Calculated properties

RhNi2Zn3 [P4/mmm, #123], (101) surface, t_film = 5.5 Å
functional: DFT (PBEsol)
E_vac − E_F: 4.66 eV

NiCu2Sn4 [C2/m]
functional: PET-OMat-S (machine-learned potential)
mean atomic volume: 19.9 A^3/atom

ScHfTe4 [P2/m]
functional: HSE06+D3(BJ)
near-Fermi-level density of states (DOS, window half-width ≈ 0.2 eV): 0.306 states/eV per atom

CdZn3STe3 [Pmm2], Bi substituting for Te (next to 2 Cd and 2 Zn), 1 in 12
functional: r²SCAN+D3(BJ)-ATM
total magnetization of the cell: 1 μ_B
maximum spin magnetic moment on a single atom: 0.248 μ_B

K2SnBr4 [C2/m, #12], (100) surface, t_film = 18.6 Å
functional: HSE06 hybrid DFT
theoretical smallest valence-to-conduction band gap at the same k-point: 3.340 eV

PdAuAl4 [P4/mmm, #123]
functional: r²SCAN+D3(BJ)-ATM+SOC
near-Fermi-level density of states (DOS, window half-width ≈ 0.2 eV): 0.333 states/eV per atom

MgCu3Zn9 [P-1, #2], neutral Mg-on-Zn antisite (14-fold site), 26-atom simulation cell
functional: r²SCAN+D3(BJ)
near-Fermi-level density of states (DOS, window half-width ≈ 0.4 eV): 0.267 states/eV per atom

FeNi4Al [C2/m], (100) surface, 7.6 Å film
functional: DFT-LDA
remark: doubtful: it includes the strain energy of another functional's geometry
E_surf: 2.94 J/m^2

MoGe2O6 [C2/c, #15], (001) surface, t_film = 5.3 Å
functional: HSE06 hybrid DFT
remark: doubtful: this k-mesh is coarse for a metal
ionisation energy: 7.14 eV

Ba3Cu2Fe2O5Se2 [I4/mmm, #139], neutral Se vacancy, 28-atom simulation cell, with respect to the elemental phases
functional: r2SCAN meta-GGA
remark: not the ground state
formation enthalpy: 3.12 eV

BaAu2F12 [P-4m2]
functional: rev-vdW-DF2
mean atomic volume: 17.3 A^3/atom

IrCo [Pnma]
functional: r²SCAN+rVV10
total magnetic moment per atom: 1.04 μB/atom

orthorhombic EuF3, (100) surface, t_film = 9.9 Å
functional: r2SCAN meta-GGA
theoretical band gap: 0.69 eV

Zn3Se2Te [Cc, #9]
functional: r2SCAN meta-GGA
hole effective mass (harmonic mean over directions): 0.300 mₑ

WIrRh [P2_1/m, #11], (010) surface, t_film = 10.8 Å
functional: r2SCAN meta-GGA
E_vac − E_F: 5.08 eV

Sc2FeIr5B2 [P4/mbm, #127], C atom occupying a B lattice site, substituted fraction x = 1/8
functional: r2SCAN meta-GGA
a: 9.334 Å
lattice parameter c: 3.046 Å
average nearest-neighbor distance at the 6-coordinate dopant site: 2.184 Å
per-atom volume change ΔV/V_0: -0.116 %

V2GaC [R3m, #160]
functional: r2SCAN meta-GGA
a: 2.898 Å
lattice parameter c: 19.40 Å
mass density: 6.480 g/cm3
average nearest-neighbor distance: 2.181 Å
average distance between C and its 6 nearest neighbours: 2.014 Å
experimental value: V2GaC (P63/mmc): density 6.39 g/cm³ (theoretical density from lattice parameters)

NbNi2Si2 [I4/mmm, #139]
functional: r²SCAN+rVV10
near-Fermi-level density of states (DOS, window half-width ≈ 0.4 eV): 0.546 states/eV per atom

BiTeSe4 [P2/m, #10]
functional: r²SCAN+D3(BJ)
formation enthalpy: -0.09 eV/atom

Na6S2O9 [I4/mmm, #139], N atom occupying an O lattice site (6-fold site), substituted fraction x = 1/18
functional: r2SCAN meta-GGA
theoretical largest gap near E_F: 2.036 eV
theoretical gap between the highest occupied and lowest unoccupied levels: 0.000 eV

La2IrPt3Ga4 [P-4m2], neutral La vacancy, 30-atom cell
functional: r2SCAN meta-GGA
near-Fermi-level density of states (DOS, window half-width ≈ 0.4 eV): 0.517 states/eV per atom

TaTiW4Re8 [Amm2, #38]
functional: OFR2
near-Fermi-level density of states (DOS, window half-width ≈ 0.4 eV): 0.769 states/eV per atom

HfAsP [P4/nmm, #129]
functional: r2SCAN meta-GGA
near-Fermi-level density of states (DOS, window half-width ≈ 0.4 eV): 0.307 states/eV per atom

Ag3SiTe4 [I-42m, #121], (100) surface, t_film = 6.2 Å
functional: DFT (PBEsol)
near-Fermi-level density of states (DOS, window half-width ≈ 0.2 eV): 0.616 states/eV per atom

Rb2Cd2OSe2 [C2/m, #12], (010) surface, t_film = 10.6 Å
functional: DFT (PBEsol)
CBM depth below vacuum: 3.13 eV

TaFeGe [P-62m], (10-10) surface, 10.7 Å film
functional: r2SCAN meta-GGA
remark: doubtful
E_vac − E_F: 4.20 eV

TaIrRh [P6_3/mmc, #194], (10-10) surface, t_film = 11.4 Å
functional: rMS-RPBEl
near-Fermi-level density of states (DOS, window half-width ≈ 0.2 eV): 0.659 states/eV per atom

AlB2-type ScB2, (10-11) surface, t_film = 8.5 Å
functional: SevenNet-0 (machine-learned potential)
E_surf: 1.82 J/m^2

Hf3ZnGa3 [C2/m, #12]
functional: PET-OMat-S (machine-learned potential)
mean atomic volume: 18.1 A^3/atom

RhPtGe [F-43m], Ni substituting for Rh, 1 in 8
functional: r2SCAN meta-GGA
near-Fermi-level density of states (DOS, window half-width ≈ 0.4 eV): 0.317 states/eV per atom

V4AuSiC2 [P-6m2, #187]
functional: r2SCAN meta-GGA
mean atomic volume: 11.8 A^3/atom

fluorite-type PtIn2
functional: HSE06 hybrid DFT
near-Fermi-level density of states (DOS, window half-width ≈ 0.4 eV): 0.367 states/eV per atom